Fe$_{3}$Ir$_{8}$ (C2/m) | HSE (remark: doubtful: it includes the strain energy of another functional's geometry) | ΔH$_{f}$ -0.14 eV atom⁻¹